Simulation summary

| compound | symmetry | system | functional | remark | result |
|---|---|---|---|---|---|
| aluminum nitride (AlN) | - | Mg–Y complex (MgAl–YAl), charge +1, spin 1, about C1 symmetry, nucleus: Y with 5 N at 2.14 to 2.83 Å, part of the defect, 2.19 Å from the atom with the most spin | r2SCAN on HSE06 geometries | - | Voronoi atomic spin population ρ 0.050 electrons |
| diamond-cubic Ge | Fd-3m | In on Ge's site next to a vacancy of Ge, at the measured lattice, charge 0, spin 1/2, about C2h symmetry, nucleus: Ge with 4 Ge at 2.44 to 2.45 Å, 4.13 Å from the atom with the most spin, mean of 4 alike | r2SCAN on HSE06 geometries | probably depends on the cell's size; sensitive to the k-mesh | Voronoi atomic spin population ρ 0.016 electrons |
| monoclinic hafnium oxide | P2<sub>1</sub>/c | S–W complex (SO–WHf), charge -1, spin 3/2, on the O site with 3 Hf at a mean 2.08 Å, about C1 symmetry, nucleus: W with 5 O at 2.02 to 2.20 Å and 1 S at 2.29 Å, part of the defect and with the most spin | DD-PBE0 on HSE06 geometries | - | Voronoi atomic spin population ρ 2.179 electrons |
| α-alumina | R-3c | Cl–La complex (ClO–LaAl), charge 0, spin 1/2, about C1 symmetry, nucleus: Cl with 3 Al at 2.13 to 2.25 Å and 1 La at 2.61 Å, part of the defect, 2.61 Å from the atom with the most spin | PBEsol on HSE06 geometries | this charge is never the stable one | Voronoi atomic spin population ρ 0.035 electrons |
| β-silicon carbide | - | P–H complex (P<sub>Si</sub>–H<sub>i</sub>), 3C polytype, charge +1, spin 1/2, about C3v symmetry, nucleus: Si with 4 C at 1.87 to 1.92 Å, 3.15 Å from the atom with the most spin, mean of 6 alike | PBEsol on HSE06 geometries | this charge is never the stable one | Voronoi atomic spin population ρ 0.013 electrons |
| β-Ga2O3 | C2/m | Hf on Ga's site next to Li on Ga's site, charge +1, spin 1, on the Ga site with 4 O at a mean 1.84 Å and the Ga site with 6 O at a mean 2.00 Å, about C1 symmetry, nucleus: Ga with 4 O at 1.82 to 1.89 Å, 3.55 Å from the atom with the most spin | DD-PBE0 on HSE06 geometries | - | Voronoi atomic spin population ρ -0.006 electrons |
| monoclinic zirconia | - | Sc–Y complex (ScZr–YZr), charge -1, spin 1/2, about C1 symmetry, nucleus: Sc with 7 O at 2.08 to 2.28 Å, part of the defect, 2.15 Å from the atom with the most spin | DD-PBE0 on HSE06 geometries | this charge is never the stable one | Voronoi atomic spin population ρ -0.011 electrons |
| HfSiO4 | I41/amd | Y on Hf's site next to a vacancy of O, charge 0, spin 1/2, about Cs symmetry, nucleus: Y with 7 O at 2.17 to 2.36 Å, part of the defect, 3.66 Å from the atom with the most spin | DD-PBE0 on HSE06 geometries | this charge is never the stable one | Voronoi atomic spin population ρ 0.065 electrons |
| alpha-quartz SiO2 | P3221 | B on Si's site next to interstitial Li, charge -1, spin 1/2, about C1 symmetry, nucleus: Si with 4 O at 1.60 to 1.63 Å, 3.17 Å from the atom with the most spin | r2SCAN on HSE06 geometries | this charge is never the stable one | Voronoi atomic spin population ρ 0.014 electrons |
| gallium phosphide (GaP) | - | S–vacancy complex (SP–VGa), charge 0, spin 1, about C3v symmetry, nucleus: P with 4 Ga at 2.36 to 2.38 Å, 3.93 Å from the atom with the most spin, mean of 6 alike | HSE06 hybrid DFT | - | Voronoi atomic spin population ρ 0.039 electrons; site-projected net spin of s character (PAW sphere) 0.002 electrons; N<sub>p</sub>↑ − N<sub>p</sub>↓ in the atom's PAW sphere 0.024 electrons |
| hexagonal La2O3 | P-3m1 | Cr on La's site, charge +1, spin 1, about C3v symmetry, nucleus: Cr with 4 O at 1.77 to 1.82 Å, part of the defect and with the most spin | r2SCAN on HSE06 geometries | - | Voronoi atomic spin population ρ 1.842 electrons |
| zinc-blende SiGe | F-43m | Nb on Si's site, an ordered alloy, charge -1, spin 1, about Td symmetry, nucleus: Si with 4 Ge at 2.40 Å, 6.79 Å from the atom with the most spin, mean of 12 alike, the lower in isotropic coupling's size of 2 such | r2SCAN on HSE06 geometries | - | Voronoi atomic spin population ρ 0.001 electrons |
| wurtzite GaN | P63mc | Ca on Ga's site next to Cd on Ga's site, charge -1, spin 1/2, about Cs symmetry, nucleus: Cd with 4 N at 2.15 to 2.18 Å, part of the defect, 2.18 Å from the atom with the most spin | DD-PBE0 on HSE06 geometries | - | Voronoi atomic spin population ρ 0.019 electrons |
| sinoite (disilicon dinitride oxide) | - | C–N complex (CN–NO), charge +1, spin 1/2, about C1 symmetry, nucleus: Si with 1 O at 1.61 Å, 2 N at 1.72 to 1.73 Å and 1 C at 1.89 Å, 2.93 Å from the atom with the most spin | r2SCAN on HSE06 geometries | - | Voronoi atomic spin population ρ 0.031 electrons |
| β-silicon nitride | - | Cd at the Si position (CdSi), charge 0, spin 1, about Cs symmetry, nucleus: Si with 4 N at 1.71 to 1.73 Å, 1.73 Å from the atom with the most spin, mean of 3 alike | HSE06 hybrid DFT | - | Voronoi atomic spin population ρ 0.000 electrons; site-projected net spin of s character (PAW sphere) -0.003 electrons; N<sub>p</sub>↑ − N<sub>p</sub>↓ in the atom's PAW sphere -0.008 electrons; integrated d spin density inside the atomic PAW sphere 0.006 electrons |
| anatase titanium dioxide | I4<sub>1</sub>/amd | vanadium at the Ti position, charge -1, spin 1, about C2v symmetry, nucleus: V with 6 O at 1.93 to 2.07 Å, part of the defect and with the most spin | PBEsol on HSE06 geometries | - | Voronoi atomic spin population ρ 1.436 electrons |
| tetragonal strontium titanate | I4/mcm | Co at the Ti position (CoTi), charge +1, spin 1, about C1 symmetry, nucleus: Ti with 6 O at 1.84 to 2.11 Å, 3.96 Å from the atom with the most spin | PBEsol on HSE06 geometries | a lower, rearranged state exists; some of the distortion may be the host's own | Voronoi atomic spin population ρ -0.002 electrons |
| gallium arsenide (GaAs) | - | As–vacancy complex (AsGa–VGa), charge -2, spin 1/2, about Cs symmetry, nucleus: Ga with 4 As at 2.45 to 2.46 Å, 10.23 Å from the atom with the most spin, mean of 2 alike | r2SCAN on HSE06 geometries | - | Voronoi atomic spin population ρ 0.008 electrons |
| rutile tin dioxide | P4<sub>2</sub>/mnm | Sc at the Sn position (ScSn), charge +1, spin 1, about C2v symmetry, nucleus: Sn with 6 O at 2.01 to 2.18 Å, 2.18 Å from the atom with the most spin, mean of 2 alike | DD-PBE0 on HSE06 geometries | - | Voronoi atomic spin population ρ -0.006 electrons |
| silicon (Si) | - | Pt–Se complex (PtSi–SeSi), charge +1, spin 1/2, about C1 symmetry, nucleus: Si with 3 Si at 2.33 to 2.37 Å and 1 Pt at 2.34 Å, 2.34 Å from the atom with the most spin | r2SCAN on HSE06 geometries | sensitive to the k-mesh | Voronoi atomic spin population ρ 0.185 electrons |
| cubic yttrium oxide | Ia-3 | Ge–O complex (Ge<sub>Y</sub>–O<sub>i</sub>), charge 0, spin 1/2, on the Y site with 6 O at a mean 2.28 Å, about C1 symmetry, nucleus: Y with 7 O at 2.17 to 3.03 Å, 2.17 Å from the atom with the most spin | DD-PBE0 on HSE06 geometries | this charge is never the stable one | Voronoi atomic spin population ρ -0.010 electrons |
| HZO (HfZrO<sub>4</sub>) | Pc | La–Y complex (LaHf–YHf), polar orthorhombic phase, Hf and Zr in alternate (001) planes, charge -1, spin 1/2, about C1 symmetry, nucleus: Hf with 7 O at 2.05 to 2.19 Å, 3.12 Å from the atom with the most spin | DD-PBE0 on HSE06 geometries | this charge is never the stable one | Voronoi atomic spin population ρ -0.006 electrons |
| magnesium oxide (MgO) | - | Sc–vacancy complex (ScMg–VMg), charge +1, spin 1, about C2v symmetry, nucleus: Sc with 6 O at 2.04 to 2.18 Å, part of the defect, 4.6 Å from the atom with the most spin | HSE06 hybrid DFT | HSE06, which gave the structure, may spread the hole too far | Voronoi atomic spin population ρ 0.000 electrons |
| ZrSiO4 | I41/amd | N on O's site next to Y on Zr's site, charge 0, spin 1, about Cs symmetry, nucleus: Y with 7 O at 2.20 to 2.38 Å and 1 N at 2.69 Å, part of the defect, 2.69 Å from the atom with the most spin | DD-PBE0 on HSE06 geometries | - | Voronoi atomic spin population ρ 0.013 electrons |